First-principles data

The (102) surface plane of tetragonal AlLa2O4 in I4/mmm was studied in DFT (r2SCAN), where its γ_surf equals 1.16 J m⁻².
The (201) surface plane of tetragonal GaO6SbSn in P42nm was studied in DFT (r2SCAN) (remark: may be polar), where its γ_surf equals 1.62 J m⁻².